Simulation summary

| compound | case | functional | remark | result |
|---|---|---|---|---|
| α-cristobalite SiO2(101) with 4.9 OCH3 per nm² and adsorbed SiCl4 | coverage 0.61 per nm², reacted: split into SiCl3 (on O) and CH3Cl (with CH3 from the surface, unbound), 1 Si-Cl bond opened | HSE06-D3//r2SCAN+rVV10 | not checked against measurements; other products may be lower | E_ads for reactive adsorption from the gas phase (negative if exothermic) -1.26 eV |
| amorphous InGaZnO4 with a low mass density of 5.53 g cm⁻³ | O atom (bonded to 3 In and 1 Zn; 3.66 Å from the defect) at interstitial H (charge -1; as a hydroxyl; nearest metals Ga at 2.4 Å, In at 2.6 Å, In at 2.8 Å, Ga at 2.8 Å and In at 2.8 Å) | r2SCAN meta-GGA | not checked against measurements; a learned potential made the glass; the structure isn't a minimum in HSE06; metals trap two of the electrons, and in HSE06 such forms are almost never as stable as charge +1; includes a lasting rearrangement of the glass; without the cell's charged background, about 0.2 eV higher per unit of positive charge; with the core hole its sign may differ | initial-state O 1s core-level binding energy shift relative to the O average in the defect-free film 0.01 eV; initial-state O 1s core-level binding energy shift relative to the same atom in the defect-free structure 0.01 eV |
| monoclinic HfO2 | interstitial nitrogen atom adjacent to a substitutional tin impurity at the hafnium site, charge +2, C1 symmetry, atom: the defect's N, with 2 O and 4 Hf as neighbours | r2SCAN meta-GGA | - | largest eigenvalue of the on-site force-constant matrix (all other atoms held fixed) 43.4 eV/Å²; middle eigenvalue of the on-site force-constant matrix with all other atoms held fixed 29.9 eV/Å²; smallest eigenvalue of the on-site force-constant matrix with all other atoms held fixed 4.49 eV/Å² |
| C6H6 adsorbed on Ru(0001) | - | RPBE//rev-vdW-DF2 | the same calculation in rev-vdW-DF2 missed its lab check | chemisorption or physisorption energy (negative if bound) -0.64 eV; energy of formation from CH4(g) and H2(g) 6.36 eV |